Calculations on tetragonal InNb4O5F in P4/mmm, #123 with r2SCAN yield a colour parameter L* of 71, a colour parameter a* of -3, a yellowness (b*) of 17 and a CIELAB chroma C* of 17. With r2SCAN+rVV10, we obtain for tetragonal Tl3InAt4 in I4/mmm, #139 an energy above the convex hull of 25 meV atom⁻¹, a volumetric mass density of 7.47 g/cc and a formation energy with SOC of -0.380 eV atom⁻¹. With r2SCAN, we obtain for monoclinic LaYRu2Sn2 in Cm, #8 a ρλ figure of merit along the worst transport axis of 64.5 ×10⁻¹⁶ Ω m². Calculations on monoclinic Ba4BiAsCl2 in P2/m, #10 with r2SCAN shifted to the HSE06 gap + spin-orbit coupling yield a calculated absorption onset energy minus bandgap of 0.16 eV, a direct absorption onset at α = 10 μm⁻¹ of 1.92 eV, an α at 589 nm (direct transitions only) of 14 per μm and an ideal PCE at 0.5 μm absorber thickness (direct transitions only) of 26.7 %. Calculations on orthorhombic Y2PdSe in Cmcm, #63 with r2SCAN yield a nearest-neighbour bond length d(Y–Se) of 2.89 Å and a nearest-neighbour bond length d(Y–Pd) of 2.91 Å. With r2SCAN, we obtain for trigonal AgRhAsO6 in P-31c, #163 a ρλ figure of merit along the worst transport axis of 46.1 ×10⁻¹⁶ Ω m² and a degree of spin polarization of the current of -81 %. Calculations on Sr2Au5Ge3 in Ibam with r2SCAN yield a Sr 4d contribution to N(E_F) in states per eV per Sr atom of 0.37, an Au 5d contribution to N(E_F) in states per eV per Au atom of 0.10, a Ge 4s contribution to N(E_F) in states per eV per Ge atom of 0.046 and a Ge 4p contribution to N(E_F) in states per eV per Ge atom of 0.48. With r2SCAN, we obtain for Ag3Zn4Al2 in C2/m a V_zz at the Al nucleus of -0.90 ×10²¹ V/m², an EFG asymmetry parameter η at the Al site of 0.96, a magnitude of the Al quadrupole coupling constant of 3.18 MHz and a position of the highest-frequency peak in the aluminum NQR spectrum of 0.845 MHz. With r2SCAN, we obtain for tetragonal Sr2Pt3CuAl4 in P-4m2, #115 a density of states at the Fermi level with spin-orbit coupling of 0.48 per eV per atom. Calculations on rhombohedral CaIn4SnS8 in R3m, #160 with r2SCAN+rVV10 yield a nearest-neighbour bond length d(In–S) of 2.51 Å, a nearest-neighbour bond length d(Ca–S) of 2.63 Å and a nearest-neighbour bond length d(Sn–S) of 2.71 Å. Calculations on rhombohedral Cs4Y3PaS8 in R-3m, #166 with r2SCAN+rVV10 yield a magnetic moment of 0.00 Bohr magnetons per atom. Calculations on orthorhombic Sr2MnTe3 in Pnma, #62 with r2SCAN+rVV10 yield an elastic constant C44 of 18.1 GPa, an elastic constant C55 of 22.6 GPa and an elastic constant C66 of 24.9 GPa.